Compound  Space group  Case  Functional  Remark  Result
clean (111) surface of copper  -  band of the C-C stretch of CH bonded to two C (mixed with the C-C stretch of CH bonded to two C and Cu; the 2nd highest in wavenumber of 3 such; one mode per cell) at the reacting site after the step aniline → NHPh* + H* (aniline dissociates at a bond to H), 0.9 nm² per periodic cell  rev-vdW-DF2  such values missed their lab check in r2SCAN+rVV10; the product may have lower forms  harmonic vibrational wavenumber ν̃ 1337 cm^-1
Si  -  nearest-neighbor Au_Si–F_i pair, charge +2, Cs but nearly C3v symmetry, local vibrational mode: the only one, mainly a stretch of Si-F  PBEsol at r²SCAN's lattice  -  vibrational wavenumber in the harmonic approximation using a cell with 64 sites and a single k point 773 cm^-1
gaseous Se(SH)  -  name: (sulfanyl)selenium  ωB97X-D3(BJ)  -  harmonic vibrational frequency of mode 1 of 3 (ascending order) 482 cm^-1; harmonic vibrational frequency of mode 2 of 3 (ascending order) 884 cm^-1; harmonic vibrational frequency of mode 3 of 3 (ascending order) 2700 cm^-1
AlN(10-10), with one NH2 on each top Al and one H on each top N  -  band of the Al-N stretch of NH2 bonded to Al (mixed with the motion of the slab's own bonds; the lower in wavenumber of 2 such; 2 modes per cell) at the reacting site before the step N-H* + Hf(NMe2)4 → N-Hf(NMe2)3* + HNMe2, 0.9 nm² cell  r²SCAN+rVV10  -  mean harmonic wavenumber weighted by IR intensity 715 cm^-1; harmonic band position after H → D exchange 693 cm^-1
4H-SiC(0001), with one OH on each top Si atom  -  band of the O-H stretch of weakly hydrogen-bonded OH bonded to Si (one mode per cell) at the reacting site after the step O-H* + SiMe3(NMe2) → O-SiMe3* + HNMe2, 1.0 nm² cell  PBEsol  an idealized termination; the product may have lower forms  harmonic vibrational wavenumber ν̃ 3535 cm^-1
β-Si3N4(0001) with 6.0 NH2 and 6.0 NH per nm²  -  band of the antisymmetric N-H stretch of hydrogen-bonded NH2 bonded to Si (the lower in wavenumber of 2 such; 3 modes per cell) at the reacting site after the step N-MoF5* + NH3 → N-MoF4(NH2)* + HF (earlier: MoF6 binds at N-H and loses F as HF; one surface proton had also moved), 1.5 nm² cell  r²SCAN+rVV10  such values missed their lab check in r2SCAN+rVV10; the product may have lower forms  mean harmonic wavenumber weighted by IR intensity 3568 cm^-1; harmonic band position after H → D exchange 2627 cm^-1
α-quartz SiO2  -  nearest-neighbor B_Si–Li_i pair, charge 0, C1 but nearly C2 symmetry, local vibrational mode: the 4th highest of 4, in a phonon gap  r2SCAN  its lab check passed, but had no case like this; may lie within the host's longitudinal optical band  ω_harm 898 cm^-1; harmonic local-mode frequency with boron-10 substituted for the defect's boron-11 atom 927 cm^-1
hydroxylated α-Al2O3(0001) with a bridging OH density of 15.3 nm⁻²  -  band of the rock of CH3 bonded to Si (mixed with the bend of OH bonded to two Al; the highest in wavenumber of 3 such; 3 modes per cell) at the reacting site after the step O-H* + SiMe3Cl → O-SiMe3* + HCl, 1.4 nm² per periodic cell  PBEsol  such values missed their lab check in r2SCAN+rVV10; the product may have lower forms  mean harmonic wavenumber weighted by IR intensity 812 cm^-1
monoclinic HfO2  P21/c  Ca on Hf's site next to interstitial H, charge -1, C1 symmetry, local vibrational mode: the 3rd highest of 3, a bend or wag of H across its bond to O  HSE06 at r²SCAN's lattice  may lie within the host's longitudinal optical band  ω_harm 839 cm^-1
clean (0001) surface of ruthenium  -  band of the antisymmetric Ru-O stretch of O bonded to three Ru (2 modes per cell) at the reacting site after the step MoO2Cl2 → MoOCl2* + O*, 1.0 nm² per periodic cell  PBEsol  such values missed their lab check in r2SCAN+rVV10; the product may have lower forms  mean harmonic wavenumber weighted by IR intensity 436 cm^-1
HfZrO4  Pc  Si on Hf's site next to interstitial H, polar orthorhombic phase, Hf and Zr in alternate (001) planes, charge +1, C1 symmetry, local vibrational mode: the 2nd highest of 2, a bend or wag of H across its bond to O  PBEsol at r²SCAN's lattice  the structure may be metastable in r2SCAN  ω_harm 1189 cm^-1
gaseous GeClI⁺  -  doublet, cation of: chloroiodogermylene  ωB97X-D3(BJ)  -  harmonic vibrational frequency of mode 1 of 3 (ascending order) 104 cm^-1; harmonic vibrational frequency of mode 2 of 3 (ascending order) 253 cm^-1; harmonic vibrational frequency of mode 3 of 3 (ascending order) 490 cm^-1